Computed values

Within rVV10, C₆H₁₂As₂O₈ (space group #2) (remark: doubtful) is found to have an effective mass of electrons of 1.67 mₑ.